DFT results

CrB-type vanadium monoboride; DFT (r2SCAN); density of B p states at the Fermi level: 0.0168 per eV per atom of any kind